At the GGA-PBEsol level, an isolated tungsten adatom on the (111) surface of copper subjected to 3% tensile biaxial strain (remark: not checked against measurements) shows an adatom migration barrier for hopping in the most favourable direction of 0.026 eV.